Computed values

Formula & System & Theory & Remark & Result \\
\hline
β-Si$_{3}$N$_{4}$(0001) (OH: 6.0/nm², NH: 6.0/nm²) & reaction O-H* + AlMe3 → O-AlMe2* + CH4 (first ligand exchange), simulation box cross-sectional area: 1.50 nm2 & HSE06-D3(BJ)//r2SCAN+rVV10 & r2SCAN+rVV10 missed its lab check on barriers & transition-state energy above the adsorbed reactants 0.66 eV; E$_{TS}$ relative to the separated reactants -0.53 eV; reverse activation barrier E$_{a}$,r with respect to the adsorbed products 1.74 eV \\
(101) surface of α-cristobalite SiO$_{2}$ with 4.9 Q³ silanols per nm² & reaction Y-O-H* + LaCp3 → Y-O-La(C5H5)2* + CpH (next cycle's ligand exchange; following O-H* + YCp3 → O-Y(C5H5)2* + CpH and then O-Y(C5H5)2* + H2O → O-Y(C5H5)(OH)* + CpH and then O-Y(C5H5)(OH)* + H2O → O-Y(OH)2* + CpH; the grafted Y is bonded to three O and one OH of the surface), simulation box cross-sectional area: 1.63 nm2 & rev-vdW-DF2//r2SCAN+rVV10 & r2SCAN+rVV10 missed its lab check on barriers; a surface group had already gained or lost an atom, unlike in the equation; the starting fragment isn't quite the equation's & transition-state energy above the adsorbed reactants 1.02 eV; E$_{TS}$ relative to the separated reactants -0.76 eV; reverse activation barrier E$_{a}$,r with respect to the adsorbed products 0.19 eV; overall barrier E$_{b}$ (biggest climb from any state to a downstream state, up to and including desorption) 1.53 eV \\
2×1 reconstruction of the clean Ge(001) surface & reaction SiH2I2(g) → SiH2I* + I* (dissociative adsorption; the two halves go to facing atoms of two dimer rows) at whichever two nearby dimer atoms give the lowest path (bare Ge and bare Ge), slab model with a 2.56 nm² lateral cell & r2SCAN+rVV10 & this method missed its lab check on barriers; no saddle was found; the barrier from the intact adsorbed state is unknown & activation barrier from the start of the path 0.00 eV \\
silicon (100)-(2×1) with a single hydrogen on each dimer atom & etch step (*Si)2SiI2 + I(g) → (*Si)SiI3 + *Si• (I• breaking the Si-Si back bond; once the site has reacted with 1 HI), periodic surface cell, 1.18 nm² in area & RPBE//r2SCAN+rVV10 & r2SCAN+rVV10 missed its lab check on barriers; a barrierless path may exist; a structure isn't fully relaxed; its electronic state is in doubt; semilocal DFT tends to lower or remove radicals' barriers & ΔE‡ relative to the adsorbed state 0.29 eV; activation energy of the reverse reaction 0.51 eV \\
InAs(110) at zero adsorbate coverage & etch step *AsH2 + *AsH → *As + AsH3(g) (AsH3 forming from AsH2 and a neighbouring AsH; once the site has reacted with 3 HBr), periodic surface cell, 1.57 nm² in area & ωB97M-V//r2SCAN+rVV10 & not checked against measurements; a higher saddle may lie on the way; the initial surface may have a lower form & barrier height 1.78 eV; reverse barrier height referenced to the adsorbed products 0.88 eV \\
otherwise H-covered 4H-SiC(11-20) & reaction SiCl2(g) + CH3* → CH2(SiHCl2)* (insertion in a surface bond) at a surface Si atom, a neighbouring C bears H, 1.07 nm² cell & HSE06-D3(BJ)//r2SCAN+rVV10 with a CCSD(T) cluster correction & not checked against measurements; a higher saddle may lie on the way & transition-state energy above the adsorbed reactants 2.24 eV; E$_{TS}$ relative to the separated reactants 1.58 eV; activation barrier for the reverse reaction 3.50 eV; maximum cumulative rise in energy from any state to a later one on the reaction profile, net of any dips 2.24 eV \\
HfF$_{4}$(100) surface & ligand transfer F* + SnCl4 → Cl* + SnFCl3, which hands Cl to a top Hf atom (originally bonded to 6 F), periodic surface cell, 1.52 nm² in area & r2SCAN+rVV10 & this method missed its lab check on barriers; a higher saddle may lie on the way & ΔE‡ relative to the adsorbed state 0.46 eV; TS energy relative to separated reactants -0.34 eV; reverse barrier height referenced to the adsorbed products 0.09 eV; largest cumulative energy rise from any state to a later one on the reaction and desorption pathway 1.36 eV \\
otherwise bare GaAs(110) & reaction H* + H* → H2(g) (recombinative desorption) at two bonded surface atoms (Ga-H and N-H), slab model with a 1.35 nm² lateral cell & HSE06-D3(BJ)//r2SCAN+rVV10 & r2SCAN+rVV10 missed its lab check on barriers & forward activation energy 2.03 eV; E$_{b}$,rev referenced to the adsorbed products 0.88 eV \\
OH-covered a-InGaZnO$_{4}$ with 6.9 OH sites per nm² & reaction O-H* + SiH2I2 → O-SiH2I* + HI (first ligand exchange), simulation box cross-sectional area: 1.16 nm2 & r2SCAN+rVV10 & this method missed its lab check on barriers; a higher saddle may lie on the way; one patch of a glass that a learned potential made; the saddle covers only part of the step & activation energy barrier relative to an intermediate state 0.69 eV; E$_{TS}$ relative to the separated reactants -0.51 eV; barrier for the reverse step from an intermediate 1.39 eV; overall barrier E$_{b}$ (biggest climb from any state to a downstream state, up to and including desorption) 1.17 eV \\
hydroxylated wurtzite ZnO(10-10), with 3.0 terminal OH, 3.0 bridging OH and 3.0 H2O per nm² & reaction O-H* + SiH2(NEt2)2 → O-SiH2(NEt2)* + HNEt2 (first ligand exchange), 1.34 nm² cell & r2SCAN+rVV10 & this method missed its lab check on barriers; a higher saddle may lie on the way; a lower path may exist; crowded by its periodic images & transition-state energy relative to the adsorbed state 0.30 eV; transition state energy with respect to the isolated reactants -0.59 eV \\
amorphous Na2Si2O5 & reaction Na-O + NH3 → Na-NH2 + H-O of one molecule with one Na-O bond, at one 2.28 Å bond picked as typical, with the attacked Na bonded to 5 O, and the leaving O to 1 Si and 3 Na at angles of 86°, 99° and 134° to the bond & r2SCAN+rVV10 & barely checked against measurements; a learned potential made the glass; other bonds change too; probably about 0.2 eV too low, to judge by coupled cluster on molecules; the search is unsure in glasses with a metal; includes the molecule's move from another atom, where it may react more easily & E$_{a}$ (from the molecule's lowest state next to the bond) 1.58 eV \\
fluorinated m-ZrO$_{2}$($\bar{1}$11) with 18.0 F/nm² & ligand transfer F* + CCl4 → Cl* + CFCl3, which hands Cl to a top Zr atom (originally bonded to 5 F and 3 O), periodic surface cell, 1.33 nm² in area & r2SCAN+rVV10 & this method missed its lab check on barriers; the saddle may be that of another motion; the starting site has a lower form; the surface is metastable, as it has a lower form & ΔE‡ relative to the adsorbed state 0.91 eV; TS energy relative to separated reactants 0.45 eV; reverse reaction barrier with an intermediate as the initial state 0.36 eV \\
fluorinated α-Al$_{2}$O$_{3}$ (0001) surface with an F coverage of 15.3 nm⁻² & ligand transfer F* + AlCl(CH3)2 → CH3* + AlFCl(CH3), which hands CH3 to a top Al atom (originally bonded to 3 O and 3 F; already with 2 CH3 in place of as many F), periodic surface cell, 1.37 nm² in area & HSE06-D3(BJ)//r2SCAN+rVV10 & r2SCAN+rVV10 missed its lab check on barriers; a higher saddle may lie on the way; a lower path may exist; a surface atom is also pulled from its site; other bonds change too & ΔE‡ relative to the adsorbed state 1.22 eV; TS energy relative to separated reactants 0.64 eV; reverse reaction barrier with an intermediate as the initial state 0.35 eV; largest cumulative energy rise from any state to a later one on the reaction and desorption pathway 2.27 eV \\
(001) surface of monoclinic HfO$_{2}$, hydroxylated with 7.6 bridging OH per nm² & reaction O-H* + (O)2Zr(NMe2)2* → (O)3Zr(NMe2)* + HNMe2 (later ligand exchange; following O-H* + Zr(NMe2)4 → O-Zr(NMe2)3* + HNMe2 and then O-H* + O-Zr(NMe2)3* → (O)2Zr(NMe2)2* + HNMe2; the grafted Zr is bonded to three O of the surface), simulation box cross-sectional area: 1.06 nm2 & RPBE//r2SCAN+rVV10 & r2SCAN+rVV10 missed its lab check on barriers; may be largely strain & activation energy E$_{a}$ 0.20 eV; reverse activation barrier E$_{a}$,r with respect to the adsorbed products 1.34 eV; overall barrier E$_{b}$ (biggest climb from any state to a downstream state, up to and including desorption) 0.22 eV \\
ZrN(100) at zero adsorbate coverage & etch step CHF3(g) → CHF2 (on 2 Zr) + F (on 1 Zr) (CHF3 breaking its C-F bond), periodic surface cell, 1.36 nm² in area & r2SCAN+rVV10 & not checked against measurements; its electronic state is in doubt & ΔE‡ relative to the adsorbed state 0.67 eV; TS energy relative to separated reactants 0.17 eV; activation energy of the reverse reaction 3.56 eV; effective activation energy E$_{a}$,eff (largest uphill climb from any state to a later one) 0.67 eV \\
LiF(100) surface & ligand transfer F* + SiHCl3 → Cl* + SiHFCl2, which hands Cl to a top Li atom (originally bonded to 5 F), periodic surface cell, 1.18 nm² in area & ωB97M-V//r2SCAN+rVV10 & r2SCAN+rVV10 missed its lab check on barriers; the saddle may be that of another motion & ΔE‡ relative to the adsorbed state 0.82 eV; TS energy relative to separated reactants 0.45 eV; reverse barrier height referenced to the adsorbed products 1.11 eV; largest cumulative energy rise from any state to a later one on the reaction and desorption pathway 0.82 eV \\
RuO$_{2}$(110) at zero adsorbate coverage & etch step *OH + *OH → *O + H2O(g) (H2O forming from OH and a neighbouring OH; once the site has reacted with 2 HF), periodic surface cell, 1.18 nm² in area & RPBE//r2SCAN+rVV10 & not checked against measurements; its electronic state is in doubt; r2SCAN+rVV10's magnetism here may be an artefact; the initial surface may have a lower form & barrier height 1.82 eV \\
ZnF$_{2}$(110) surface & ligand transfer F* + SiCl3(CH3) → Cl* + SiFCl2(CH3), which hands Cl to a top Zn atom (originally bonded to 5 F), periodic surface cell, 1.65 nm² in area & RPBE//r2SCAN+rVV10 & r2SCAN+rVV10 missed its lab check on barriers & ΔE‡ relative to the adsorbed state 0.78 eV; TS energy relative to separated reactants 1.00 eV; reverse barrier height referenced to the adsorbed products 0.81 eV \\
otherwise hydrogen-terminated Ge(001) 2x1 surface & reaction Ge2H6(g) → GeH3* + GeH3* (dissociative adsorption; GeH3 goes to the Ge atom and GeH3 to the P atom) at the two atoms of one dimer (bare Ge and bare P), slab model with a 2.56 nm² lateral cell & r2SCAN+rVV10 & this method missed its lab check on barriers & transition-state energy relative to the adsorbed state 0.67 eV; transition state energy with respect to the isolated reactants 0.33 eV; activation energy of the reverse reaction 0.97 eV; maximum uphill energy along the reaction pathway, from any state to any later one 0.67 eV \\
bare GaAs(110) & etch step *GaCl + Cl2(g) → *GaCl-Cl + Cl (on 1 As), where Cl is shared with Ga (Cl2 splitting its Cl-Cl bond; once the site has reacted with 1 Cl2), 1.35 nm² cell & r2SCAN+rVV10 & not checked against measurements; a barrierless path may exist; a higher saddle may lie on the way; a lower path may exist; the molecule first splits at other atoms; the saddle covers only a later part of the step & energy barrier measured from the path's initial state 0.78 eV; barrier height relative to the separated reactants -2.03 eV \\
Si0.5Ge0.5(100)-(2×1), with one H on each dimer atom & etch step (*Ge)(*Si)(*SiH)Ge(OH) + H2O(g) + H2O(g) → (*Ge)(*Si)Ge(OH)2 + *SiH2 + H2O(g) (H2O breaking the Ge-Si dimer bond, with a second H2O as the proton's relay), at the Ge that starts bonded to O at 1.81, Si at 2.40, Si at 2.48 and Ge at 2.45 Å, whose 2.48 Å bond breaks, 1.22 nm² cell & r2SCAN+rVV10 & this method missed its lab check on barriers; a higher saddle may lie on the way; a lower path may exist; one random arrangement of the alloy; the saddle covers only part of the step & intrinsic activation barrier (referenced to the adsorbed reactants) 1.51 eV; barrier height relative to the separated reactants 0.48 eV; reverse activation barrier with respect to the adsorbed final state 1.29 eV \\
unpassivated Pt(111) surface & reaction O2 → O* + O* (dissociative adsorption), slab model with a 1.07 nm² lateral cell & RPBE//r2SCAN+rVV10 & r2SCAN+rVV10 missed its lab check on barriers; its electronic state is in doubt & transition-state energy relative to the adsorbed state 0.38 eV; transition state energy with respect to the isolated reactants 0.50 eV; activation energy of the reverse reaction 0.48 eV; maximum uphill energy along the reaction pathway, from any state to any later one 0.50 eV \\
Ni(111) at a terrace loading of 1.2 F/nm² & etch step *Ni + *F → NiF(g) (the Ni is an adatom, and takes F from the terrace), periodic surface cell, 0.83 nm² in area & r2SCAN+rVV10 & not checked against measurements; a higher saddle may lie on the way & barrier height 0.23 eV; reverse barrier height referenced to the adsorbed products 0.35 eV \\
amorphous-phase HfSiO$_{4}$ & reaction Hf-O + H2S → Hf-SH + H-O of one molecule with one Hf-O bond, for the bond that gave the lowest TS in the search & r2SCAN+rVV10 & barely checked against measurements; a learned potential made the glass; probably about 0.2 eV too low, to judge by coupled cluster on molecules; the search is unsure in glasses with a metal; the attacked bond doesn't fully break; a higher saddle may lie on the way & E$_{a}$ (from the molecule's lowest state next to the bond) 0.72 eV \\